Formula; Symmetry; System; Theory; Remark; Result
interstitial O near the interface of orthorhombic Hf0.5Zr0.5O2(100) on amorphous SiO2; -; 0.8 Å into the amorphous SiO2 from interface 2, bonded to 1 O + 1 Si at charge +2, bonded to 1 Hf + 2 Si at charge -2; HISS; "one site in one model; includes a wider rearrangement of the stack; its rebonding leaves an atom further out short of a bond; the same calculation in HSE06 missed its lab check"; (+2/+1) charge transition level above the VBM of orthorhombic Hf0.5Zr0.5O2 1.90 eV
c-CCH2CHCHCCHCHCH/Rh(100); -; -; rev-vdW-DF2; -; "closest C(ads)–Rh(surf) contact 1.99 angstrom; longest carbon-carbon bond length in the adsorbate 1.53 angstrom"
amorphous phase of In-Ga-Zn-O with 4:1:1 cation stoichiometry; -; "O atom (bonded to 2 In, 1 Ga and 1 Zn; 3.42 Å from the defect) at interstitial H (charge -1; as a hydroxyl; nearest metals Zn at 2.4 Å, In at 2.5 Å, Zn at 2.7 Å, In at 2.8 Å and In at 3.0 Å)"; DFT-r2SCAN; "such values missed their lab check; a learned potential made the glass; it may ionize in a larger cell; metals trap two of the electrons, and in HSE06 such forms are almost never as stable as charge +1"; "¹⁷O C_Q 2.58 MHz; quadrupole asymmetry parameter η 0.26"
ordered Mg0.125Zn0.875Se; #216; substitutional lithium on the magnesium site, an ordered alloy; DFT-r2SCAN; -; QTAIM charge of the Li atom with the defect in the -1 charge state 0.87 e
diffusion of the interstitial B along the Σ11 (113)[1-10] symmetric tilt grain boundary in fluorite CoSi2; -; -; DFT-PBEsol; not checked against measurements; E_m along [1-10] 1.53 eV
supported Re2 cluster on the bare (10-10) facet of ZnO in the wurtzite (B4) structure; -; unreacted with the surface; r2SCAN+rVV10; "this method missed its lab check; rests on an intact structure that is metastable against reacting with the surface"; total energy difference, heaped or upright configuration minus flat-lying configuration 0.84 eV
the reaction CO2* → CO* + O* on Al/Cu-terminated θ-CuAl2(101); -; -; harmonic transition-state theory on optB88-vdW//rev-vdW-DF2; "the same calculation in rev-vdW-DF2 missed its lab check on barriers; the surface itself rearranges"; "log10 k_fwd (s⁻¹) at 200 °C 6.8; log10 k_fwd (s⁻¹) at 300 °C 8.0; log10 k_fwd (s⁻¹) at 400 °C 8.8; log10(k_rev/s⁻¹) at 300 °C, per site at unit coverages -1.1; log10 of the reactive sticking coefficient at 300 °C -1.4"
amorphous Ga2O3; -; "O atom (neighbours Ga at 1.84 Å (which has 4 O), Ga at 1.91 Å (4 O), Ga at 2.01 Å (3 O); 2.95 Å from the defect) at an O vacancy (charge 0; the missing O was bonded to 3 Ga; nearest metals Ga at 1.4 Å, Ga at 1.5 Å, Ga at 2.3 Å, Ga at 3.3 Å and Ga at 3.3 Å)"; DFT-r2SCAN; "not checked against measurements; a learned potential made the glass; with the core hole its sign may differ"; "ΔE_B(O 1s, initial state) with respect to the pristine-film O average 0.56 eV; initial-state chemical shift of the O 1s XPS binding energy from the same atom's defect-free value 1.02 eV"
α-gallium nitride; -; sulfur–vacancy complex (S_N–V_N), in its lowest form at each charge; DFT-r2SCAN; not checked against measurements; "relaxation volume in charge state +1 with the Fermi level at the valence band maximum 11.2 Å3; relaxation volume at charge +1, Fermi level at the bottom of the conduction band 16.9 Å3; gradient of formation energy against tensile biaxial strain, (001) plane, charge +1, p-type limit (E_F at VBM) -212 meV/%; rate of change of the formation energy with uniaxial-stress tensile strain along [100], q = +1, Fermi energy at the valence band edge, lowest value over orientations -114 meV/%; max. dE_f/dε over orientations (uniaxial stress ∥ [100], tensile ε > 0, q = +1, E_F = E_VBM) -22 meV/%"
α-quartz SiO2; P3221; S on O's site next to a vacancy of O, charge +1, spin 1/2, about C1 symmetry, nucleus: O with 2 Si at 1.61 Å, 4.64 Å from the atom with the most spin; DFT-HSE06; this charge is never the stable one; "isotropic part of the ¹⁷O hyperfine tensor -13.2 MHz; electron–nuclear dipolar coupling constant T for ¹⁷O (A∥ = A_iso + 2T) -1.29 MHz; ¹⁷O NQCC -5.40 MHz; η 0.16; Voronoi atomic spin population ρ 0.010 electrons; net s-electron spin within the atom's projector augmented-wave sphere 0.001 electrons"
polar Pca2_1 ZrO2(001) slab between the (110) faces of two tungsten electrodes shorted together; -; 8 cation planes thick, bcc W strained to fit the film, abrupt single-domain model, polarization counted from cubic fluorite, with 1 O added for each outermost cation at its top interface, polarized away from the top interface; RPBE on r2SCAN+rVV10 geometries; the same calculation in HSE06 missed its lab check; "n-type Schottky barrier with polarisation pointing away from the interface 1.65 eV; electron barrier height for polarization directed toward the interface 1.73 eV; Schottky barrier for holes Φ_Bp (P away from the contact) 2.29 eV; depth of the valence-band maximum below the electrode Fermi level (P toward the interface) 2.22 eV"
ordered GeSe0.25S0.75; #2; substitutional gadolinium on the germanium site, an ordered alloy, on the 2i site with 3 S neighbours at a mean 2.44 Å, with the pure elements as reservoirs; DFT-HSE06; "the guest's 4f shell is frozen; not checked against measurements"; "formation energy with the Fermi level at midgap -3.94 eV; ground-state defect charge for E_F − E_V = E_g/2 1 e; ΔE_f(q = +1) with the Fermi energy at the VBM -4.75 eV"
In interstitial near the amorphous Al2O3/amorphous InGa3Zn2O8 interface; -; 1.7 Å into the amorphous InGa3Zn2O8 from interface 1, bonded to 5 O at charge +3, bonded to 3 O + 1 Zn at charge +1; DFT-r2SCAN; "one site in one model; a metastable level in HSE06; the glass itself may hold the carrier; includes a wider rearrangement of the stack; not converged with the cell's size; the same calculation in HSE06 missed its lab check"; Fermi level above the amorphous InGa3Zn2O8 VBM at which charge states +2 and +1 have equal formation energy 1.39 eV
Ge(100)-(2×1), with one OH and one H on each dimer, and every OH on the same side of the row; -; "F atom (in F5W; bonded to W; accepting an H bond from O; one of 4 alike) of the adsorbed product of the step O-H* + WF6 → O-WF5* + HF, coverage 0.78 per nm²"; r2SCAN ΔSCF on r2SCAN+rVV10 geometries; "its lab check passed, but had no case like this; the product may have lower forms; less sure, as electrons probably drifted into a level that the hole pulls down"; E_B(F 1s) (adsorbate-free surface E_vac = 0, calibrated to one experimental line) 690.25 eV
Mg-Zr codoped zincblende Al0.75Sc0.25N with 4.17% and 4.17% of the cations replaced, respectively; -; stress-free, one quasi-random Al32Sc12Zr2Mg2N48 cell; r2SCAN+rVV10; -; "effective coordination of Zr atoms 4.0; mean bond length at Zr sites 2.064 angstrom; effective coordination of N atoms 3.8; mean bond length at N sites 1.947 angstrom"
monolayer MoS2, after adsorbing 5.7 H per nm²; -; reaction H(g) → H(surface), 1.40 nm² cell; HSE06//r2SCAN+rVV10; "not checked against measurements; a rebuilt layer, which a real surface needn't reach"; mean reaction energy between zero coverage and this coverage -1.19 eV
Si2CN4 (silicon carbodiimide nitride); #41; interstitial ruthenium; DFT-HSE06; "a lower state may be missing; less sure for a partly filled d or f shell; the host's gap may be too narrow; this method missed its lab check"; "(2+/+) thermodynamic transition level above the valence band edge 1.68 eV; (2+/+) thermodynamic transition level below the conduction band edge 4.10 eV; (+/0) thermodynamic transition level above the valence band edge 2.54 eV; (+/0) thermodynamic transition level below the conduction band edge 3.25 eV"
C interstitial near the nitrided SiO2/4H-SiC interface on the polar faces; -; 1.8 Å into the amorphous SiO2 from interface 1, the Si face, (0001), of 4H-SiC against nitrided SiO2, bonded to 1 C + 1 H at charge +2, bonded to 1 C + 2 Si at charge -2; TASK; "one site in one model; one charge is only metastable; the defect moves or rebonds away from this site; the same calculation in HSE06 missed its lab check"; 0/-1 trap level above the valence band edge of 4H-SiC 3.26 eV
CaMgSi2O6 glass; -; reaction Ca-O + NH3 → Ca-NH2 + H-O of one molecule with one Ca-O bond, at one 2.38 Å bond picked for a low transition state, with the attacked Ca bonded to 5 O, and the leaving O to 1 Si and 3 Ca at angles of 112°, 118° and 136° to the bond, in the product; r2SCAN+rVV10; "a learned potential made the glass; other bonds change too"; "internuclear distance r between the attacked calcium and the leaving oxygen 3.37 angstrom; r(Ca_attacked–N_molecule) 2.27 angstrom; distance between the attacking molecule's nitrogen and the transferring hydrogen 2.97 angstrom; distance between the leaving-group oxygen and the transferring hydrogen 0.99 angstrom"
dissociation of adsorbed N2H4 into 2 adsorbed NH2 on Mo(321) with 2.7 preadsorbed CH2CHCH2 per nm²; -; 1.11 nm² cell; harmonic transition-state theory on rev-vdW-DF2; this method missed its lab check on clean surfaces' barriers; log10(k_rev/s⁻¹) at 300 °C, per site at unit coverages -16.7
gaseous SnF(hmds); -; name: (bis(trimethylsilyl)amido)fluorotin; G0W0@ωB97X-D3(BJ)//ωB97X-D3(BJ); not checked against measurements; "vertical ionization energy from occupied level 2 (counted from the HOMO, degenerate levels as one) 10.7 eV; vertical ionization energy from occupied level 3 (counted from the HOMO, degenerate levels as one) 11.0 eV; vertical ionization energy from occupied level 4 (counted from the HOMO, degenerate levels as one) 11.6 eV; vertical ionization energy from occupied level 5 (counted from the HOMO, degenerate levels as one) 11.8 eV; vertical ionization energy from occupied level 6 (counted from the HOMO, degenerate levels as one) 12.8 eV; vertical ionization energy from occupied level 7 (counted from the HOMO, degenerate levels as one) 13.0 eV"
amorphous phase of In-Ga-Zn-O with 10:1:1 cation stoichiometry; -; "In atom (with a share of the trapped electrons; neighbours O at 2.05, 2.23, 2.28, 2.41 and 2.53 Å; nearest metal In at 2.75 Å; 2.81 Å from the defect) at an O vacancy holding one H (charge -1; as H on metal; the missing O was bonded to 4 In; nearest metals In at 2.0 Å, In at 2.4 Å, Zn at 2.6 Å, In at 2.8 Å and In at 2.8 Å)"; r2SCAN ΔSCF; "not checked against measurements; a learned potential made the glass; it may ionize in a larger cell; metals trap two of the electrons, and in HSE06 such forms are almost never as stable as charge +1; includes a lasting rearrangement of the glass; without the cell's charged background, about 0.2 eV higher per unit of positive charge"; ΔBE(In 3d) relative to the In mean in the defect-free film -0.19 eV
hydroxylated bixbyite In2O3(111) with 3.4×10¹⁴ cm⁻² bridging OH groups; -; "reaction O-InMe2* + H2O2 → O-InMe(OMe)* + H2O (oxidant's insertion; following O-H* + InMe3 → O-InMe2* + CH4; the grafted In is bonded to one O and one OH of the surface), 1.78 nm² cell"; rev-vdW-DF2//r2SCAN+rVV10; "not checked against measurements; a higher saddle may lie on the way; a lower path may exist; other bonds change too; the barrier may be largely the molecule's release from another site"; "activation barrier relative to the adsorbed state 1.18 eV; transition state energy with respect to the isolated reactants -0.12 eV; E_a,rev (largest minimum-to-saddle rise) 3.40 eV"
wurtzite Zn0.67Mg0.33O:Sc with 8.33% cation-site substitution and 4.17% of cation sites vacant for charge compensation; -; stress-free, one quasi-random Zn26Mg16Sc4O48 cell; DFT-r2SCAN; "not checked against measurements; functionals disagree widely"; electromechanical coupling coefficient k_t² 26.7 %